Simulation summary

Q: What does DFT-r2SCAN give for CdBiS2Br in C2/m?
A: The mean nearest-neighbour (NN) distance of cadmium for a coordination number of 6 is 2.742 angstrom.

Q: What does DFT-r2SCAN give for ordered CdGe0.5Sn1.5Se3 in C2/m?
A: The mean nearest-neighbour (NN) distance of cadmium for a coordination number of 6 is 2.926 angstrom and the mean nearest-neighbour (NN) distance of germanium for a coordination number of 6 is 2.917 angstrom.